Calculated properties

## Sc₄PtAg₃ (space group P4/mmm)
MS0 results
density of states within about 0.2 eV of the Fermi level: 0.666 states/eV per atom

## B₂AsSb (space group P-4m2), +3% shear, axes [100] and [001]
DFT-r2SCAN results
mean distance to the nearest neighbour: 2.134 Å
shortest distance from As to its first shell of neighbours: 2.098 Å
longest distance from As to its first shell of neighbours: 2.141 Å

## Hf₂RuPd (space group Fm-3m)
optB88-vdW results
density of states within about 0.2 eV of the Fermi level: 0.754 states/eV per atom
mean Fermi velocity: 4.361 10⁵ m/s
shear modulus (Hill average): 39.25 GPa
Young's modulus (Hill average): 109.8 GPa
elastic constant C11: 207.5 GPa
elastic constant C12: 168.1 GPa

## HfGe (space group P63/mmc), started as NiAs type
MS2 results
volume: 20.2 Å³ per atom

## KAg2PTe4 (space group I-42m)
DFT-HSE06 results
calculated smallest direct gap: 0.936 eV
hole mass (harmonic mean over directions): 0.525 m_e

## GeSc₂S₄ (space group R3m)
r²SCAN+rVV10 results
volume: 21.8 Å³ per atom

## ZrCu₄Al (space group F-43m)
PET-MAD-S 1.6 (machine-learned potential) results
remark: without LO-TO splitting
top optical phonon: 336 cm⁻¹

## Fr₂Rb₂Cu₃AgTe₄ (space group Cm)
HSEsol results
mean electron mass: 0.16 electron masses

## Na₂SrPbBr₆ (space group R3)
MACE-MPA-0 (machine-learned potential) results
energy of formation: -1.70 eV per atom

## FeSi-type RuSi (space group P2₁3)
DFT-PBEsol results
volume: 12.9 Å³ per atom

## SiH3I (space group Pmn21)
DFT (LDA) results
remark: without LO-TO splitting
top optical phonon: 2155 cm⁻¹

## ordered Cd₀.₂Zn₀.₈Se (space group R3m)
DFT-HSE06 results
remark: without LO-TO splitting
top optical phonon: 240 cm⁻¹